Computed values

- Cu1 In2 Sc6 (space group #189): DFT-r2SCAN resistivity–mean free path product along the worst axis 78.0 ×10⁻¹⁶ Ω m², degree of spin polarization of the current 14 %
- Ba1 C8 N8 Pt2 Rb2 (space group #123): DFT-r2SCAN m$_h$* along c 0.26 m0
- Ba4 Cu2 O9 Sc2 (space group #69): DFT-r2SCAN C11 191 GPa, C12 62.8 GPa, C13 61.2 GPa, C22 182 GPa, C23 52.0 GPa, C33 206 GPa
- C$_{13}$H$_{20}$N$_2$O (space group #2): r2SCAN+rVV10 volume 7.7 Å^3/atom
- LaRuGeSi2 (space group I4mm): DFT-r2SCAN real dielectric function ε$_1$(633 nm) 0.54, optical dielectric constant (imaginary part, 633 nm) 25
- TmCoSi2 (space group Cmcm): DFT-r2SCAN wavelength of the reflectance dip 560 nm, reflectance at the local minimum of the reflection spectrum 38 %
- Ag1 Ca1 Mg2 (space group #63): DFT-r2SCAN volume-normalised absorption cross-section of a small spherical particle in water over 400–700 nm 18 μm²/μm³, volume-normalised absorption cross-section of a small spherical particle in water over 700–1350 nm 3.6 μm²/μm³
- Co1 Cu1 F5 (space group #71): r2SCAN+U zz component of the Cu electric-field-gradient tensor in its principal axis system -19.4 ×10²¹ V/m², electric field gradient asymmetry η at the copper nucleus 0.52, Cu NQCC (absolute value) 103 MHz, position of the highest-frequency peak in the copper NQR spectrum 53.9 MHz, zz component of the Co electric-field-gradient tensor in its principal axis system -1.96 ×10²¹ V/m², electric field gradient asymmetry η at the cobalt nucleus 0.67